DFT results

Compound  System  Method  Remark  Molecular adsorption energy (negative if bound) [eV]
amorphous SiO₂ with 4.1 OH/nm²  bis(cyclopentadienyl)nickel adsorbed on a full inhibitor layer of (dimethylamino)trimethylsilane (bound by SiMe3(NMe2) + H* → SiC3H9* + C2H7N; 2.8 per nm²), less one molecule per cell,, lateral cell area: 1.45 nm²  r²SCAN+rVV10  not checked against measurements; one patch of a glass that a learned potential made; the slab has a lower form  -0.69